Relaxed structures from a DFT study of Ga on Al's site next to interstitial N in AlN (P63mc)

They can include metastable forms and reference structures, such as a clean host or a free molecule. Learned potentials proposed many of the starting structures, and made any amorphous part.

A periodic cell (Al149GaN151, charge +3), relaxed in r2SCAN:
301
Lattice="15.5355 0 0 -7.7677 13.4541 0 0 0 14.9367" pbc="T T T"
Al 0 1.794 0.002
Al 3.104 1.792 0.004
Al 6.213 1.78 0.013
Al 9.321 1.778 0.014
Al 12.432 1.79 0.005
Al -1.549 4.483 0.005
Al 1.55 4.484 0.005
Al 4.646 4.478 0.023
Al 7.767 4.484 0.047
Al 10.889 4.475 0.028
Al -3.092 7.184 0.018
Al 0 7.178 0.003
Al 3.093 7.183 0.015
Al 6.21 7.177 0.045
Al 9.321 7.176 0.047
Al -4.647 9.877 0.017
Al -1.55 9.869 0.003
Al 1.549 9.869 0.003
Al 4.647 9.875 0.015
Al 7.765 9.884 0.028
Al -6.213 12.562 0.004
Al -3.105 12.557 0.002
Al 0 12.553 0.003
Al 3.105 12.556 0.003
Al 6.213 12.562 0.005
N 0 1.794 1.899
N 3.107 1.793 1.901
N 6.215 1.786 1.904
N 9.321 1.785 1.904
N 12.429 1.792 1.902
N -1.552 4.485 1.902
N 1.553 4.485 1.902
N 4.653 4.481 1.91
N 10.883 4.479 1.913
N -3.098 7.181 1.907
N 0.001 7.178 1.9
N 3.1 7.18 1.905
N -4.652 9.872 1.907
N -1.551 9.868 1.9
N 1.552 9.868 1.901
N 4.653 9.871 1.905
N 7.766 9.876 1.914
N -6.213 12.559 1.901
N -3.105 12.557 1.899
N 0 12.556 1.9
N 3.106 12.556 1.9
N 6.213 12.558 1.902
N 7.768 4.492 1.96
N 6.22 7.172 1.956
N 9.315 7.172 1.96
Al 1.552 0.899 2.49
Al 4.655 0.892 2.49
Al 7.768 0.888 2.493
Al 10.881 0.89 2.491
Al 13.985 0.898 2.49
Al 0.001 3.585 2.49
Al 3.095 3.581 2.494
Al 6.192 3.569 2.482
Al 9.342 3.568 2.483
Al 12.443 3.579 2.495
Al -1.543 6.276 2.491
Al 1.547 6.277 2.491
Al 4.635 6.271 2.484
Al 7.766 6.28 2.537
Al 10.903 6.27 2.482
Al -3.097 8.975 2.494
Al 0.001 8.971 2.489
Al 3.099 8.974 2.494
Al 6.207 8.996 2.484
Al 9.327 8.998 2.482
Al -4.658 11.67 2.491
Al -1.552 11.66 2.489
Al 1.553 11.66 2.49
Al 4.658 11.668 2.491
Al 7.768 11.676 2.495
N 1.552 0.899 4.389
N 4.654 0.893 4.39
N 7.768 0.895 4.394
N 10.883 0.891 4.39
N 13.985 0.898 4.389
N 0.001 3.586 4.389
N 3.101 3.584 4.393
N 6.187 3.563 4.378
N 9.348 3.562 4.378
N 12.437 3.583 4.394
N -1.543 6.274 4.39
N 1.547 6.275 4.39
N 4.628 6.268 4.38
N 10.911 6.267 4.379
N -3.103 8.972 4.393
N 0.001 8.97 4.39
N 3.106 8.97 4.395
N 6.206 9.003 4.379
N 9.33 9.006 4.379
N -4.659 11.671 4.389
N -1.553 11.661 4.389
N 1.554 11.66 4.39
N 4.661 11.668 4.391
N 7.768 11.67 4.393
N 7.769 6.278 4.559
Al 7.768 4.361 4.887
Al 6.105 7.239 4.908
Al 9.429 7.238 4.887
Al 0.001 1.794 4.976
Al 3.101 1.79 4.977
Al 6.203 1.767 4.976
Al 9.333 1.764 4.975
Al 12.436 1.788 4.977
Al -1.545 4.481 4.977
Al 1.548 4.481 4.978
Al 4.642 4.475 4.975
Al 10.895 4.472 4.97
Al -3.074 7.181 4.972
Al 0.003 7.178 4.975
Al 3.079 7.179 4.977
Al -4.64 9.892 4.973
Al -1.546 9.87 4.978
Al 1.549 9.869 4.978
Al 4.644 9.889 4.978
Al 7.766 9.889 4.971
Al -6.214 12.566 4.977
Al -3.104 12.557 4.974
Al 0.001 12.55 4.978
Al 3.106 12.554 4.976
Al 6.214 12.565 4.978
Al 7.774 6.276 6.64
N 7.767 4.438 6.816
N 6.192 7.188 6.832
N 9.361 7.2 6.818
N 0 1.794 6.876
N 3.106 1.795 6.879
N 6.213 1.788 6.88
N 9.325 1.784 6.879
N 12.43 1.794 6.879
N -1.553 4.483 6.879
N 1.555 4.484 6.88
N 4.665 4.487 6.883
N 10.87 4.485 6.879
N -3.095 7.179 6.874
N 0.004 7.178 6.875
N 3.105 7.176 6.881
N -4.653 9.873 6.875
N -1.551 9.868 6.88
N 1.554 9.867 6.881
N 4.66 9.867 6.882
N 7.766 9.864 6.878
N -6.216 12.558 6.879
N -3.104 12.557 6.874
N 0.001 12.555 6.88
N 3.107 12.553 6.876
N 6.215 12.558 6.879
Al 6.201 3.573 7.443
Al 9.335 3.566 7.439
Al 4.648 6.277 7.448
Al 10.903 6.276 7.429
Al 6.211 8.98 7.447
Al 9.328 8.993 7.43
Al 1.55 0.9 7.464
Al 4.65 0.891 7.456
Al 7.768 0.887 7.46
Al 10.887 0.886 7.457
Al 13.987 0.898 7.465
Al 0.002 3.583 7.465
Al 3.1 3.584 7.466
Al 12.439 3.581 7.465
Al -1.538 6.274 7.456
Al 1.547 6.274 7.459
Al -3.098 8.975 7.458
Al 0.002 8.97 7.464
Al 3.102 8.973 7.462
Al -4.659 11.674 7.455
Al -1.553 11.661 7.463
Al 1.554 11.659 7.464
Al 4.661 11.668 7.459
Al 7.767 11.67 7.465
N 8.257 5.961 8.883
N 10.957 6.25 9.346
N 9.328 9.035 9.342
N 1.55 0.9 9.365
N 4.641 0.889 9.358
N 7.767 0.902 9.372
N 10.897 0.882 9.36
N 13.988 0.898 9.365
N 9.349 3.545 9.365
N 0.003 3.582 9.366
N 3.111 3.589 9.37
N 6.202 3.567 9.361
N 12.432 3.583 9.369
N -1.526 6.266 9.358
N 1.538 6.268 9.361
N 4.619 6.276 9.366
N 7.393 6.447 9.403
N -3.113 8.967 9.372
N -0.001 8.967 9.367
N 3.109 8.968 9.373
N 6.197 9.001 9.367
N -4.66 11.688 9.358
N -1.557 11.662 9.367
N 1.555 11.662 9.367
N 4.662 11.678 9.361
N 7.766 11.66 9.37
Al 6.174 1.732 9.954
Al 9.361 1.714 9.961
Al 0.001 1.794 9.958
Al 3.094 1.792 9.958
Al 12.444 1.786 9.958
Al -1.54 4.475 9.958
Al 1.547 4.477 9.958
Al 4.641 4.476 9.979
Al 10.905 4.459 9.985
Al -3.013 7.179 9.961
Al 0.006 7.177 9.958
Al 3.035 7.178 9.96
Al -4.621 9.941 9.955
Al -1.545 9.873 9.958
Al 1.544 9.872 9.959
Al 4.622 9.926 9.96
Al 7.758 9.895 9.983
Al -0.001 12.546 9.959
Al -6.219 12.571 9.957
Al -3.106 12.56 9.957
Al 3.108 12.552 9.958
Al 6.216 12.569 9.958
Al 7.774 4.008 10.132
Al 5.852 7.381 10.12
Ga 9.75 7.42 10.146
N 0 1.794 11.857
N 3.108 1.794 11.856
N 6.216 1.805 11.852
N 9.319 1.803 11.856
N 12.427 1.793 11.856
N -1.554 4.486 11.856
N 1.554 4.486 11.856
N 4.663 4.488 11.874
N 7.768 4.481 11.884
N 10.872 4.487 11.876
N -3.116 7.172 11.857
N -0.001 7.177 11.856
N 3.111 7.174 11.858
N 6.197 7.184 11.906
N 9.326 7.177 11.945
N -4.671 9.86 11.854
N -1.557 9.866 11.855
N 1.553 9.867 11.855
N 4.665 9.863 11.858
N 7.767 9.862 11.876
N -6.214 12.557 11.856
N -3.107 12.558 11.854
N -0.001 12.559 11.855
N 3.105 12.558 11.856
N 6.213 12.556 11.857
Al 1.551 0.899 12.45
Al 4.652 0.894 12.453
Al 7.766 0.889 12.455
Al 10.883 0.892 12.456
Al 13.985 0.898 12.451
Al 0.001 3.585 12.45
Al 3.093 3.581 12.455
Al 6.18 3.574 12.505
Al 9.353 3.574 12.508
Al 12.445 3.578 12.458
Al -1.544 6.274 12.456
Al 1.544 6.275 12.455
Al 4.625 6.262 12.507
Al 7.753 6.277 12.496
Al 10.911 6.254 12.521
Al -3.102 8.974 12.456
Al -0.001 8.971 12.451
Al 3.099 8.974 12.456
Al 6.212 9.006 12.508
Al 9.316 9.014 12.52
Al -4.661 11.671 12.454
Al -1.554 11.66 12.45
Al 1.552 11.66 12.451
Al 4.659 11.67 12.455
Al 7.767 11.677 12.456
N 1.554 0.897 14.346
N 4.662 0.899 14.346
N 7.767 0.898 14.347
N 10.874 0.899 14.348
N 13.982 0.897 14.347
N 0 3.588 14.346
N 3.107 3.588 14.349
N -1.555 6.279 14.348
N 1.554 6.279 14.348
N -3.109 8.969 14.348
N -0.001 8.97 14.346
N 3.106 8.97 14.348
N -4.661 11.66 14.347
N -1.554 11.661 14.345
N 1.553 11.661 14.346
N 4.661 11.66 14.348
N 6.217 3.591 14.381
N 9.318 3.591 14.384
N 12.429 3.587 14.351
N 4.661 6.28 14.384
N 7.766 6.278 14.378
N 10.875 6.278 14.393
N 6.214 8.968 14.385
N 9.32 8.97 14.393
N 7.767 11.661 14.35

A periodic cell (Al149GaN151, charge +2, net moment 1 μB), relaxed in r2SCAN:
301
Lattice="15.5355 0 0 -7.7677 13.4541 0 0 0 14.9367" pbc="T T T"
Al 0.026 1.831 0.006
Al 3.113 1.798 0.001
Al 12.444 1.814 0.017
Al -1.551 4.494 0
Al 1.556 4.485 0
Al 4.66 4.477 0
Al 7.766 4.487 -0.001
Al 3.091 7.139 0.001
Al 6.242 7.124 0.003
Al -3.104 7.175 -0.001
Al 9.332 7.171 0
Al 1.55 9.847 0.012
Al -4.651 9.86 0
Al 7.79 9.852 0.019
Al -6.16 12.559 0.005
Al 4.691 9.564 0.142
Ga 2.785 12.754 0.121
Al 6.491 12.695 0.182
N 0.002 1.796 1.906
N 3.11 1.793 1.899
N 6.22 1.791 1.894
N 9.334 1.787 1.893
N 12.435 1.789 1.914
N -1.55 4.485 1.899
N 1.557 4.485 1.898
N 4.663 4.483 1.898
N 7.77 4.481 1.897
N 10.877 4.483 1.896
N -3.104 7.175 1.898
N 0.003 7.175 1.897
N 3.109 7.178 1.9
N 6.219 7.174 1.903
N 9.323 7.174 1.899
N -4.657 9.866 1.899
N -1.549 9.866 1.895
N 1.564 9.867 1.908
N 7.768 9.869 1.918
N -6.209 12.555 1.905
N -3.101 12.557 1.896
N 0.016 12.551 1.89
N 4.667 9.837 1.968
N 3.123 12.553 1.961
N 6.253 12.576 1.998
Al 1.563 0.9 2.499
Al 4.664 0.897 2.49
Al 7.768 0.898 2.488
Al 10.885 0.93 2.542
Al 0.005 3.597 2.496
Al 3.11 3.587 2.492
Al 6.216 3.586 2.49
Al 9.324 3.594 2.491
Al 12.432 3.601 2.494
Al -1.553 6.28 2.491
Al 1.551 6.274 2.493
Al 4.663 6.271 2.495
Al 7.777 6.271 2.495
Al 10.879 6.279 2.49
Al 3.09 8.949 2.541
Al 6.246 8.946 2.546
Al -3.104 8.967 2.49
Al -0.006 8.963 2.491
Al 9.335 8.962 2.497
Al 1.534 11.638 2.538
Al 4.689 11.647 2.541
Al -4.647 11.656 2.496
Al -1.555 11.656 2.489
Al 13.994 0.933 2.554
Al 7.81 11.645 2.556
N 1.555 0.897 4.394
N 4.662 0.897 4.387
N 7.769 0.897 4.382
N 10.877 0.896 4.42
N 13.985 0.903 4.433
N 0.002 3.589 4.391
N 3.108 3.588 4.389
N 6.215 3.587 4.386
N 9.323 3.587 4.385
N 12.43 3.59 4.389
N -1.552 6.279 4.388
N 1.554 6.278 4.389
N 4.662 6.277 4.39
N 7.77 6.278 4.39
N 10.876 6.278 4.387
N -3.105 8.969 4.387
N 0 8.968 4.386
N 3.107 8.967 4.423
N 6.22 8.966 4.427
N 9.325 8.967 4.392
N -4.658 11.659 4.391
N -1.551 11.66 4.384
N 1.557 11.66 4.417
N 4.664 11.659 4.422
N 7.776 11.657 4.435
Al 0.014 1.804 4.996
Al 3.111 1.796 4.982
Al 6.212 1.796 4.977
Al 9.31 1.802 4.984
Al 12.431 1.811 4.999
Al -1.551 4.489 4.982
Al 1.556 4.485 4.983
Al 4.661 4.481 4.981
Al 7.767 4.483 4.979
Al 10.875 4.489 4.98
Al -3.106 7.175 4.979
Al -0.001 7.173 4.981
Al 3.107 7.161 4.991
Al 6.217 7.161 4.992
Al 9.325 7.172 4.983
Al -4.655 9.865 4.983
Al -1.555 9.865 4.979
Al 1.543 9.856 4.994
Al 4.663 9.861 5.014
Al 7.783 9.857 5.005
Al -6.198 12.563 4.997
Al -3.105 12.559 4.979
Al -0.011 12.563 4.983
Al 3.109 12.557 5.015
Al 6.22 12.559 5.015
N 0.007 1.799 6.887
N 3.107 1.795 6.88
N 6.21 1.796 6.875
N 9.309 1.802 6.874
N 12.429 1.806 6.884
N -1.553 4.486 6.88
N 1.554 4.484 6.88
N 4.659 4.484 6.879
N 7.764 4.486 6.876
N 10.873 4.487 6.878
N -3.108 7.176 6.878
N -0.001 7.173 6.878
N 3.106 7.166 6.882
N 6.213 7.168 6.884
N 9.321 7.175 6.88
N -4.661 9.867 6.881
N -1.556 9.867 6.876
N 1.544 9.859 6.88
N 4.659 9.871 6.921
N 7.775 9.861 6.892
N -6.208 12.562 6.888
N -3.11 12.559 6.876
N -0.013 12.563 6.872
N 3.107 12.557 6.921
N 6.207 12.554 6.924
Al 10.867 0.927 7.449
Al 1.523 11.651 7.446
Al 1.559 0.901 7.476
Al 4.658 0.898 7.467
Al 7.758 0.902 7.464
Al 13.985 0.918 7.46
Al 0.001 3.594 7.473
Al 3.107 3.588 7.47
Al 6.212 3.588 7.467
Al 9.317 3.597 7.465
Al 12.428 3.601 7.472
Al -1.556 6.28 7.469
Al 1.549 6.274 7.471
Al 4.659 6.271 7.473
Al 7.771 6.275 7.47
Al 10.876 6.28 7.469
Al -3.108 8.968 7.468
Al -0.012 8.962 7.469
Al 3.09 8.954 7.459
Al 6.228 8.955 7.464
Al 9.33 8.964 7.476
Al -4.656 11.659 7.471
Al -1.564 11.659 7.465
Al 4.657 11.66 7.505
Al 7.786 11.654 7.463
N 10.862 0.942 9.336
N 1.504 11.646 9.332
N 1.55 0.898 9.376
N 4.656 0.898 9.368
N 7.76 0.9 9.363
N 13.984 0.922 9.355
N -0.002 3.593 9.373
N 3.104 3.588 9.37
N 6.21 3.59 9.367
N 9.316 3.602 9.363
N 12.427 3.597 9.37
N -1.557 6.279 9.368
N 1.547 6.275 9.37
N 4.657 6.278 9.373
N 7.769 6.279 9.369
N 10.874 6.281 9.368
N -3.111 8.968 9.367
N -0.011 8.964 9.367
N 3.084 8.951 9.352
N 6.23 8.954 9.358
N 9.323 8.967 9.374
N -4.662 11.658 9.37
N -1.571 11.657 9.363
N 7.786 11.652 9.359
N 4.644 11.664 9.486
Al 3 12.615 9.841
Al 9.3 1.819 9.943
Al 12.426 1.81 9.945
Al 4.656 9.78 9.891
Al 1.536 9.858 9.94
Al -0.034 12.561 9.943
Al 6.278 12.597 9.884
Al 0.006 1.808 9.961
Al 3.106 1.797 9.959
Al 6.205 1.799 9.954
Al -1.555 4.491 9.958
Al 1.552 4.484 9.958
Al 4.657 4.482 9.958
Al 7.761 4.488 9.954
Al 10.872 4.492 9.955
Al -3.109 7.176 9.955
Al -0.007 7.172 9.957
Al 3.096 7.159 9.957
Al 6.218 7.16 9.956
Al 9.323 7.173 9.958
Al -4.659 9.864 9.958
Al -1.562 9.864 9.954
Al 7.776 9.86 9.955
Al -6.201 12.559 9.958
Al -3.115 12.56 9.954
N 3 12.613 11.716
N 9.302 1.814 11.845
N 4.654 9.837 11.799
N 1.554 9.868 11.848
Al 4.592 11.686 11.782
N -0.029 12.563 11.845
N 6.234 12.57 11.796
N -0.007 1.792 11.866
N 3.102 1.795 11.86
N 6.205 1.798 11.856
N 12.427 1.788 11.853
N -1.556 4.485 11.859
N 1.552 4.484 11.858
N 4.656 4.486 11.859
N 7.76 4.491 11.853
N 10.874 4.486 11.857
N -3.108 7.175 11.856
N -0.002 7.176 11.858
N 3.104 7.177 11.861
N 6.212 7.176 11.858
N 9.32 7.177 11.859
N -4.663 9.865 11.859
N -1.556 9.865 11.855
N 7.762 9.869 11.862
N -6.22 12.557 11.862
N -3.118 12.56 11.854
Al 1.553 0.899 12.446
Al 4.655 0.898 12.443
Al 7.755 0.904 12.43
Al 10.852 0.916 12.388
Al 13.978 0.897 12.442
Al -0.002 3.593 12.443
Al 3.105 3.588 12.445
Al 6.21 3.591 12.442
Al 9.314 3.605 12.434
Al 12.427 3.592 12.442
Al -1.557 6.28 12.444
Al 1.547 6.276 12.441
Al 4.659 6.276 12.443
Al 7.77 6.279 12.44
Al 10.877 6.281 12.444
Al -3.109 8.966 12.443
Al -0.005 8.967 12.44
Al 3.102 8.968 12.431
Al 6.215 8.965 12.43
Al 9.324 8.967 12.446
Al -4.661 11.657 12.441
Al -1.573 11.657 12.434
Al 1.523 11.667 12.384
Al 7.77 11.659 12.433
N 4.569 11.967 13.708
N 4.66 0.895 14.345
N 7.771 0.895 14.343
N 10.864 0.974 14.308
N 0.001 3.598 14.344
N 3.106 3.588 14.347
N 6.216 3.588 14.345
N 9.32 3.611 14.337
N 12.434 3.586 14.347
N -1.553 6.28 14.345
N 1.547 6.276 14.343
N 7.783 6.27 14.342
N 10.881 6.28 14.344
N 6.245 8.929 14.345
N -3.104 8.965 14.344
N 0.008 8.97 14.345
N 3.117 8.965 14.349
N 9.326 8.968 14.35
N 1.505 11.635 14.303
N -4.649 11.652 14.343
N -1.57 11.651 14.337
N 1.554 0.895 14.353
N 13.995 0.895 14.364
N 4.663 6.279 14.351
N 7.798 11.658 14.351
N 5.03 11.435 14.665
Al 6.207 1.798 14.933
Al 9.284 1.855 14.931
Al 10.88 4.493 14.934
Al -0.005 7.172 14.935
Al -1.556 9.858 14.933
Al -3.109 12.557 14.935
Al -0.062 12.558 14.928

A periodic cell (Al149GaN151, charge +1, net moment 2 μB), relaxed in r2SCAN:
301
Lattice="15.5355 0 0 -7.7677 13.4541 0 0 0 14.9367" pbc="T T T"
Al 0.016 1.817 0.003
Al 3.109 1.8 0.002
Al 12.431 1.802 0.006
Al -1.553 4.489 0
Al 1.553 4.485 0
Al 4.656 4.479 0.002
Al 7.764 4.485 0.001
Al 3.094 7.149 0.003
Al 6.245 7.117 0.007
Al -3.103 7.173 -0.001
Al -0.004 7.172 0
Al 9.333 7.167 0
Al 7.795 9.85 0.011
Al -4.648 9.86 0
Al 1.547 9.859 0.006
Al -6.149 12.559 0.007
Al -3.11 12.559 0.001
Ga 2.837 12.713 0.042
Al 4.719 9.594 0.137
Al 6.479 12.642 0.137
N 0.004 1.797 1.903
N 3.109 1.795 1.901
N 6.214 1.793 1.897
N 9.324 1.791 1.896
N 12.433 1.787 1.905
N -1.551 4.483 1.899
N 1.555 4.484 1.899
N 4.66 4.482 1.901
N 7.769 4.479 1.9
N 10.876 4.481 1.896
N -3.104 7.173 1.899
N 0.002 7.174 1.899
N 3.106 7.17 1.903
N 6.223 7.162 1.908
N 9.325 7.17 1.901
N -4.655 9.865 1.901
N -1.55 9.866 1.896
N 1.561 9.865 1.905
N 7.772 9.863 1.914
N -6.199 12.556 1.908
N -3.102 12.558 1.9
N 0.004 12.555 1.896
N 3.116 12.551 1.929
N 4.671 9.81 1.981
N 6.268 12.575 1.981
Al 1.561 0.899 2.498
Al 4.661 0.898 2.491
Al 7.764 0.898 2.489
Al 10.879 0.913 2.514
Al 13.993 0.922 2.533
Al 0.003 3.593 2.494
Al 3.107 3.587 2.493
Al 6.214 3.586 2.491
Al 9.323 3.59 2.492
Al 12.43 3.592 2.49
Al -1.553 6.277 2.491
Al 1.55 6.273 2.494
Al 4.662 6.271 2.497
Al 7.778 6.267 2.498
Al 10.88 6.276 2.49
Al 3.09 8.947 2.533
Al 6.248 8.939 2.543
Al -3.102 8.966 2.49
Al -0.003 8.965 2.49
Al 9.335 8.961 2.495
Al 1.542 11.647 2.514
Al 4.689 11.643 2.493
Al 7.811 11.645 2.543
Al -4.646 11.656 2.498
Al -1.555 11.657 2.492
N 1.554 0.896 4.394
N 4.66 0.897 4.389
N 7.766 0.897 4.384
N 10.876 0.896 4.402
N 13.985 0.903 4.417
N 0.001 3.588 4.392
N 3.106 3.588 4.391
N 6.214 3.588 4.389
N 9.323 3.588 4.387
N 12.429 3.589 4.387
N -1.552 6.277 4.389
N 1.553 6.277 4.392
N 4.661 6.277 4.394
N 7.771 6.275 4.394
N 10.877 6.277 4.388
N -3.105 8.967 4.388
N -0.001 8.967 4.387
N 3.103 8.963 4.417
N 6.226 8.961 4.424
N 9.327 8.965 4.393
N -4.657 11.658 4.394
N -1.553 11.658 4.387
N 1.554 11.659 4.402
N 4.665 11.657 4.392
N 7.78 11.653 4.424
Al 0.008 1.8 4.992
Al 3.109 1.795 4.983
Al 6.211 1.795 4.978
Al 9.314 1.797 4.978
Al 12.429 1.803 4.989
Al -1.553 4.486 4.981
Al 1.554 4.484 4.984
Al 4.66 4.482 4.983
Al 7.767 4.482 4.981
Al 10.876 4.486 4.979
Al -3.106 7.174 4.98
Al -0.001 7.173 4.981
Al 3.106 7.165 4.992
Al 6.217 7.162 4.995
Al 9.326 7.172 4.984
Al -4.656 9.863 4.984
Al -1.555 9.864 4.979
Al 1.546 9.86 4.989
Al 4.663 9.862 4.991
Al 7.782 9.857 5.003
Al -6.202 12.56 4.995
Al -3.105 12.558 4.981
Al -0.007 12.561 4.978
Al 3.111 12.554 4.989
Al 6.219 12.556 4.991
N 0.004 1.797 6.885
N 3.105 1.796 6.881
N 6.209 1.797 6.875
N 9.312 1.8 6.87
N 12.429 1.802 6.878
N -1.554 4.485 6.88
N 1.552 4.485 6.882
N 4.658 4.485 6.881
N 7.764 4.486 6.878
N 10.874 4.486 6.877
N -3.108 7.175 6.879
N -0.001 7.174 6.88
N 3.106 7.17 6.885
N 6.212 7.17 6.888
N 9.321 7.175 6.882
N -4.66 9.866 6.882
N -1.556 9.866 6.877
N 1.546 9.861 6.878
N 4.66 9.869 6.895
N 7.773 9.863 6.893
N -6.211 12.561 6.888
N -3.11 12.559 6.878
N -0.011 12.562 6.87
N 3.105 12.558 6.892
N 6.211 12.556 6.895
Al 10.869 0.915 7.448
Al 1.534 11.655 7.448
Al 1.555 0.9 7.475
Al 4.657 0.898 7.467
Al 7.76 0.901 7.46
Al 13.983 0.906 7.461
Al -0.001 3.591 7.473
Al 3.105 3.588 7.471
Al 6.211 3.589 7.467
Al 9.318 3.594 7.464
Al 12.427 3.595 7.47
Al -1.555 6.279 7.469
Al 1.55 6.277 7.473
Al 4.658 6.275 7.475
Al 7.769 6.277 7.471
Al 10.875 6.279 7.469
Al -3.108 8.968 7.469
Al -0.007 8.966 7.47
Al 3.099 8.963 7.461
Al 6.22 8.963 7.466
Al 9.327 8.966 7.477
Al -4.659 11.659 7.471
Al -1.561 11.659 7.464
Al 4.659 11.661 7.48
Al 7.776 11.658 7.466
N 10.863 0.931 9.336
N 1.518 11.653 9.336
N 1.549 0.899 9.374
N 4.654 0.899 9.366
N 7.757 0.902 9.357
N 13.981 0.909 9.359
N -0.002 3.59 9.373
N 3.103 3.589 9.371
N 6.209 3.591 9.366
N 9.315 3.6 9.361
N 12.426 3.594 9.368
N -1.556 6.279 9.368
N 1.55 6.279 9.373
N 4.656 6.28 9.374
N 7.767 6.281 9.369
N 10.874 6.281 9.368
N -3.11 8.968 9.368
N -0.007 8.967 9.368
N 3.096 8.964 9.359
N 6.22 8.965 9.364
N 9.322 8.969 9.375
N -4.664 11.659 9.369
N -1.568 11.658 9.361
N 4.648 11.667 9.409
N 7.774 11.657 9.364
Al 9.304 1.811 9.94
Al 12.425 1.802 9.945
Al 4.657 9.832 9.919
Al 1.544 9.865 9.944
Al -0.024 12.563 9.94
Al 3.042 12.594 9.867
Al 6.241 12.576 9.919
Al -0.001 1.8 9.96
Al 3.104 1.797 9.959
Al 6.205 1.799 9.953
Al -1.556 4.488 9.958
Al 1.551 4.486 9.959
Al 4.656 4.486 9.959
Al 7.761 4.489 9.953
Al 10.871 4.489 9.955
Al -3.108 7.176 9.957
Al -0.005 7.175 9.958
Al 3.101 7.172 9.96
Al 6.214 7.17 9.957
Al 9.322 7.175 9.959
Al -4.66 9.866 9.959
Al -1.559 9.866 9.955
Al 7.77 9.864 9.958
Al -6.21 12.559 9.957
Al -3.115 12.56 9.953
N 3.008 12.614 11.736
N 9.294 1.817 11.838
N 4.659 9.859 11.826
N -0.034 12.568 11.838
N 6.219 12.561 11.826
N -0.008 1.791 11.865
N 3.1 1.797 11.859
N 6.2 1.801 11.854
N 12.426 1.79 11.851
N -1.556 4.485 11.858
N 1.55 4.486 11.859
N 4.654 4.489 11.859
N 7.757 4.492 11.851
N 10.873 4.485 11.856
N -3.107 7.175 11.856
N -0.002 7.177 11.858
N 3.105 7.183 11.865
N 6.211 7.177 11.856
N 9.321 7.175 11.859
N -4.661 9.866 11.859
N -1.555 9.867 11.856
N 1.555 9.87 11.851
N 7.765 9.867 11.864
N -6.217 12.559 11.856
N -3.119 12.562 11.851
Al 4.588 11.701 12.06
Al 1.551 0.897 12.446
Al 4.652 0.899 12.443
Al 7.751 0.906 12.432
Al 10.845 0.926 12.398
Al 13.975 0.891 12.445
Al -0.003 3.59 12.443
Al 3.103 3.59 12.446
Al 6.208 3.593 12.443
Al 9.31 3.603 12.437
Al 12.427 3.589 12.443
Al -1.555 6.279 12.445
Al 1.549 6.279 12.443
Al 4.659 6.28 12.446
Al 7.768 6.279 12.442
Al 10.877 6.279 12.445
Al -3.107 8.967 12.445
Al -0.003 8.969 12.443
Al 3.108 8.978 12.445
Al 6.217 8.966 12.443
Al 9.325 8.967 12.448
Al -4.662 11.659 12.442
Al -1.573 11.661 12.437
Al 1.513 11.67 12.398
Al 7.772 11.659 12.443
N 4.256 11.894 13.921
N 4.655 0.898 14.346
N 7.756 0.903 14.342
N 10.836 1.01 14.306
N -0.001 3.592 14.345
N 3.104 3.589 14.347
N 6.211 3.591 14.346
N 9.312 3.615 14.338
N 12.435 3.586 14.346
N -1.552 6.277 14.346
N 1.549 6.276 14.345
N 7.786 6.262 14.342
N 10.883 6.276 14.345
N 6.264 8.898 14.349
N -3.101 8.963 14.345
N 0.005 8.964 14.346
N 1.436 11.636 14.306
N -4.638 11.652 14.342
N -1.582 11.654 14.338
N 7.854 11.652 14.349
N 1.556 0.897 14.353
N 13.99 0.881 14.361
N 4.662 6.276 14.353
N 3.124 8.97 14.361
N 9.336 8.96 14.35
N 5.12 11.394 14.705
Al 6.201 1.801 14.934
Al 9.279 1.851 14.933
Al 10.878 4.487 14.932
Al -1.554 9.862 14.932
Al -0.071 12.564 14.933
